orthorhombic LiMgIn₃P₄ in I222, bands: hse06, direction: fastest, kelvin: 300, field: 100, length: 50, alpha: 1.33, height: 0.53
functional: ensemble Monte Carlo (on r²SCAN's valleys corrected by HSE06, with an input set by hand)
remark: with an input chosen by hand
maximum electron drift velocity: 2.13 10⁷ cm/s
field required for 90% of maximum electron velocity: 19 kV/cm
field strength at which the electron drift velocity vd peaks: 27 kV/cm
relative decrease in electron velocity between the peak-velocity field and twice that field: 28 %
electron drift velocity at 100 kV/cm: 1.12 10⁷ cm/s
electron ⟨E⟩ at 100 kV/cm: 0.660 eV